Computed values

compound	system	functional	remark	result
amorphous oxide of Ga and Zn in the atomic ratio 1:2	Ga atom (bonded to 4 O at 1.80 to 1.91 Å), pristine, quenched model 6	LAK on r2SCAN geometries	such values missed their lab check; a learned potential made the glass; the sign means little, as η is near 1	⁷¹Ga C_Q -16.1 MHz
amorphous In-Ga oxide (In:Ga = 1:1)	Ga atom (bonded to 4 O at 1.79 to 1.89 Å) (the higher in coupling of 2 such), defect-free, quenched sample 5	r2SCAN with semicore states	such values missed their lab check; a learned potential made the glass	⁷¹Ga C_Q -16.9 MHz
amorphous oxide of In and Ga in the atomic ratio 1:2	Ga atom (bonded to 4 O; 3.54 Å from the defect) at an O vacancy (charge +2; the missing O was bonded to 1 In and 2 Ga; nearest metals Ga at 2.0 Å, Ga at 2.1 Å, In at 2.2 Å, Ga at 3.3 Å and Ga at 3.5 Å)	r2SCAN	such values missed their lab check; a learned potential made the glass	⁷¹Ga C_Q -23.5 MHz; electric-field-gradient (EFG) asymmetry η 0.39
amorphous oxide of In and Ga in the atomic ratio 1:5	Ga atom (neighbours O at 1.88, 1.88, 1.89 and 1.90 Å; nearest metal Ga at 2.97 Å; 3.92 Å from the defect) at an O vacancy (charge +2; the missing O was bonded to 3 Ga; nearest metals Ga at 1.9 Å, Ga at 1.9 Å, Ga at 2.0 Å, Ga at 3.5 Å and Ga at 3.6 Å)	r2SCAN	such values missed their lab check; a learned potential made the glass	⁷¹Ga C_Q 19.6 MHz; electric-field-gradient (EFG) asymmetry η 0.74
amorphous In-Ga-Zn oxide (In:Ga:Zn = 2:3:1)	Ga atom (bonded to 4 O; to 5 O without the defect; 3.54 Å from the defect) at interstitial H (charge -1; as H on metal; nearest metals Ga at 1.5 Å, Ga at 2.4 Å, Ga at 2.8 Å, Ga at 3.1 Å and Ga at 3.3 Å)	r2SCAN	such values missed their lab check; a learned potential made the glass; usually not the lowest form at this charge; includes a lasting rearrangement of the glass	⁷¹Ga C_Q 11.9 MHz; electric-field-gradient (EFG) asymmetry η 0.19
amorphous oxide of In and Ga in the atomic ratio 3:1	Ga atom (bonded to 4 O; 3.89 Å from the defect) at an O vacancy (charge +2; the missing O was bonded to 3 In; nearest metals In at 2.4 Å, In at 2.6 Å, In at 2.8 Å, In at 2.8 Å and Ga at 2.9 Å)	LAK on r2SCAN geometries	such values missed their lab check; a learned potential made the glass	⁷¹Ga C_Q 14.1 MHz
amorphous Ga-Zn oxide (Ga:Zn = 1:1)	Ga atom (bonded to 5 O; 3.24 Å from the defect) at an O vacancy (charge 0; the missing O was bonded to 1 Ga and 3 Zn; nearest metals Zn at 1.6 Å, Zn at 1.6 Å, Zn at 1.9 Å, Ga at 2.2 Å and Ga at 3.2 Å)	r2SCAN	such values missed their lab check; a learned potential made the glass	⁷¹Ga C_Q -23.4 MHz; electric-field-gradient (EFG) asymmetry η 0.38
a-Ga2O3	Ga atom (bonded to 5 O at 1.89 to 1.99 Å), pristine, quenched model 7	LAK on r2SCAN geometries	such values missed their lab check; a learned potential made the glass	⁷¹Ga C_Q 20.0 MHz
amorphous In-Ga-Zn oxide (In:Ga:Zn = 1:3:6)	Ga atom (bonded to 4 O; 3.13 Å from the defect) at interstitial H (charge +1; as a hydroxyl; nearest metals Zn at 2.5 Å, Zn at 2.5 Å, Zn at 2.6 Å, Ga at 3.1 Å and In at 3.6 Å)	HSE06 on r2SCAN geometries	such values missed their lab check; a learned potential made the glass; includes a lasting rearrangement of the glass	⁷¹Ga C_Q 22.0 MHz
amorphous oxide of Ga and Zn in the atomic ratio 5:1	Ga atom (bonded to 5 O at 1.84 to 2.03 Å), pristine, quenched model 4	r2SCAN with semicore states	such values missed their lab check; a learned potential made the glass	⁷¹Ga C_Q -8.4 MHz
amorphous mixed oxide of indium, gallium and zinc in the atomic proportions 4:1:1	Ga atom (bonded to 5 O; 3.28 Å from the defect) at an O vacancy holding two H (charge +2; as one H on metal and a hydroxyl; the missing O was bonded to 3 In and 1 Zn; nearest metals In at 2.1 Å, In at 2.3 Å, Zn at 2.3 Å, In at 2.6 Å and Ga at 3.3 Å)	HSE06 on r2SCAN geometries	such values missed their lab check; a learned potential made the glass; the sign means little, as η is near 1	⁷¹Ga C_Q -16.7 MHz
amorphous Ga-Zn oxide (Ga:Zn = 2:1)	Ga atom (bonded to 4 O; 3.71 Å from the defect) at interstitial H (charge -1; as H on metal; nearest metals Ga at 1.6 Å, Zn at 1.8 Å, Ga at 2.9 Å, Ga at 3.2 Å and Zn at 3.2 Å)	LAK on r2SCAN geometries	such values missed their lab check; a learned potential made the glass; usually not the lowest form at this charge	⁷¹Ga C_Q 11.3 MHz
amorphous In-Ga-Zn oxide (In:Ga:Zn = 1:4:1)	Ga atom (bonded to 5 O; to 6 O without the defect; 3.65 Å from the defect) at an O vacancy holding one H (charge +1; as H on metal; the missing O was bonded to 1 In, 2 Ga and 1 Zn; nearest metals Ga at 1.8 Å, In at 2.3 Å, Ga at 2.8 Å, Zn at 2.9 Å and Zn at 3.2 Å)	LAK on r2SCAN geometries	such values missed their lab check; a learned potential made the glass	⁷¹Ga C_Q 19.7 MHz
amorphous InGaZnO4 quenched at 3 K/ps	Ga atom (bonded to 5 O; 3.75 Å from the defect) at an O vacancy with one H 2.2 Å away (charge -1; as H on metal; the missing O was bonded to 2 Ga and 1 Zn; the metals nearest to the vacant site are Ga at 1.6 Å, Ga at 1.6 Å, Zn at 2.1 Å, Ga at 3.2 Å and Zn at 3.4 Å)	HSE06 on r2SCAN geometries	such values missed their lab check; a learned potential made the glass; metals trap two of the electrons, and in HSE06 such forms are almost never as stable as charge +1; the sign means little, as η is near 1	⁷¹Ga C_Q 11.1 MHz
amorphous oxide of In and Ga in the atomic ratio 2:1	Ga atom (bonded to 4 O; 3.99 Å from the defect) at interstitial H (charge -1; as H on metal; nearest metals Ga at 1.7 Å, In at 1.9 Å, In at 2.9 Å, In at 3.2 Å and Ga at 3.6 Å)	HSE06 on r2SCAN geometries	such values missed their lab check; a learned potential made the glass; usually not the lowest form at this charge	⁷¹Ga C_Q 13.7 MHz
amorphous mixed oxide of indium, gallium and zinc in the atomic proportions 1:2:1	Ga atom (bonded to 4 O at 1.81 to 1.91 Å), pristine, quenched model 5	LAK on r2SCAN geometries	such values missed their lab check; a learned potential made the glass	⁷¹Ga C_Q 12.1 MHz
amorphous In-Ga-Zn oxide (In:Ga:Zn = 1:3:2)	Ga atom (bonded to 4 O; 3.89 Å from the defect) at an O vacancy (charge 0; the missing O was bonded to 3 Ga; nearest metals Ga at 1.6 Å, Ga at 2.5 Å, Zn at 2.6 Å, Ga at 2.6 Å and Ga at 3.3 Å)	HSE06 on r2SCAN geometries	such values missed their lab check; a learned potential made the glass	⁷¹Ga C_Q 17.6 MHz
amorphous mixed oxide of indium, gallium and zinc in the atomic proportions 3:1:1	Ga atom (bonded to 5 O; 3.27 Å from the defect) at interstitial H (charge -1; as H on metal; nearest metals Zn at 1.7 Å, In at 1.8 Å, Zn at 2.8 Å, Ga at 3.1 Å and In at 3.2 Å)	HSE06 on r2SCAN geometries	such values missed their lab check; a learned potential made the glass; usually not the lowest form at this charge	⁷¹Ga C_Q 14.6 MHz
amorphous mixed oxide of indium, gallium and zinc in the atomic proportions 5:1:6	Ga atom (bonded to 5 O; to 4 O without the defect; 3.27 Å from the defect) at an O vacancy (charge +2; the missing O was bonded to 4 Zn; nearest metals Zn at 2.0 Å, Zn at 2.1 Å, Zn at 2.1 Å, Zn at 2.3 Å and Ga at 3.3 Å)	r2SCAN	such values missed their lab check; a learned potential made the glass	⁷¹Ga C_Q -15.6 MHz; electric-field-gradient (EFG) asymmetry η 0.56